Computed values

Formula; Space group; System; Method; Result
Co₃Ir; Pm-3m, #221; at the lattice parameters of IrPd₃; LDA; theoretical bandgap energy 0.00 eV
Mn₃Y₅Sb₈; R-3m, #166; -; PBEsol; volume per atom 25.6 Å^3/atom
MgIrAgIn; P-43m; -; PBEsol; "near-Fermi-level density of states (DOS, window half-width ≈ 0.4 eV) 0.360 states/eV per atom; ΔE relative to the F-43m configuration -5.665 meV/atom"
AlIn₂SbAs₂; Imm2, #44; -; PBEsol; "VRH shear modulus G 26.87 GPa; aggregate Young's modulus Y (VRH) 69.27 GPa; ν_VRH 0.289; theoretical Vickers hardness (Hv, empirical model) 4.058 GPa; longitudinal sound velocity vl (polycrystalline) 4.196 km s⁻¹; vt (polycrystal) 2.286 km s⁻¹"